DFT results

formula  space group  system  theory  remark  result
orthorhombic ordered Sn0.5Si0.5O2  Cmmm  Bi_Si center, 1-in-4 replacement  DFT-PBEsol  doubtful  net spin moment of the cell 0.148 μB; largest spin moment on one atom 0.018 μB
tetragonal YSc4Pd5  P4/mmm  (110) facet, film thickness 9.4 Å  BEEF-vdW  -  work function 3.6 eV
monoclinic Pt2Co4NiAl7  Pm  -  DFT-PBEsol  -  density of states within about 0.4 eV of the Fermi level 0.478 states/eV per atom; spin polarisation near the Fermi level 4.73 %; largest spin moment on one atom 0.605 μB; energy of mixing from Pt2Ni5Al7 and Pt2Co5Al7 in the P2/m structure 4.361 meV/atom
LiInSe2  R-3m  (11-20) surface, 11.7 Å film  rev-vdW-DF2  -  ionization potential 5.6 eV
TiCrC2  P63/mmc  Si substituting for C, 1 in 16  DFT-PBEsol  -  substitution energy 2.6 eV
trigonal SrLaCu2Sb2  P-3m1  Ca_La center, 1-in-4 replacement  HSE12  -  density of states within about 0.4 eV of the Fermi level 0.281 states/eV per atom
Co2Pd7Ni5  P3m1  -  hybrid DFT (HSE06)  doubtful: the cell isn't fully relaxed  formation energy -0.1 eV/atom
hexagonal V2AlN  P63/mmc  Al_V[0] center, 32-atom supercell, referenced to the pure elements  DFT-PBEsol  -  formation energy 1.3 eV
tetragonal HfTiTaPd  P4mm  (110) facet, film thickness 4.6 Å  hybrid DFT (HSE06)  -  theoretical band gap 0.0 eV
rhombohedral CaYSeS  R3m  -  DFT-PBEsol  -  elastic Debye temperature 380.6 K
tetragonal SrCoRuGe2  I-4m2  Va_Ge[0] center, 25-atom supercell, referenced to the pure elements  r2SCAN+rVV10  -  formation energy 3.2 eV
cubic MnFe2Ga  Fm-3m  (110) facet, film thickness 7.9 Å  hybrid DFT (HSE06)  not the ground state  theoretical band gap 0.0 eV
rhombohedral Sr2Pt6BSb  R-3m  Al_B center, 1-in-4 replacement  r2SCAN+SOC  doubtful: it includes the strain energy of another functional's geometry  substitution energy 0.6 eV
tetragonal Cs2CdGeTe4  I-42m  -  WC  -  electron effective mass 0.43 m_e
rhombohedral NiAuSn6  R-3  (11-20) facet, film thickness 12.7 Å  DFT-PBEsol  -  surface energy 0.6 J/m2
orthorhombic YPd2Ga  Pnma  -  DFT-PBEsol  -  volume 18 Å³/atom
CaC2-type CeC2  -  -  DFT (r2SCAN)  -  mean Fermi velocity 1.828 10⁵ m/s
trigonal MgLaNi2P2  P-3m1  -  DFT (r2SCAN)  -  density of states within about 0.2 eV of the Fermi level 0.471 states/eV per atom
rhombohedral Zn4In4PO9  R3m  middle dopant pair  DFT (r2SCAN)  -  net spin moment of the cell 2 μB; largest spin moment on one atom 0.375 μB
Pt2B  P63/mmc  -  BLYP  -  density of states within about 0.4 eV of the Fermi level 0.494 states/eV per atom
tetragonal Hf5MnRh4  P4/mmm  -  DFT-PBEsol  -  lowest optical phonon at the zone centre (negative if imaginary) 38.01 cm⁻¹
orthorhombic MgZn6Ga2  Immm  (010) facet, film thickness 14.9 Å  BEEF-vdW  doubtful: it includes the strain energy of another functional's geometry  surface energy 0.7 J/m2
tetragonal AuAgIn4  P4/mmm  (101) facet, film thickness 15.1 Å  r2SCAN+SOC  -  theoretical band gap 0.0 eV
tetragonal IrRhCo2  I-4m2  Ni_Rh center, 1-in-9 replacement  MACE-MPA-0 (machine-learned potential)  -  substitution energy 0.1 eV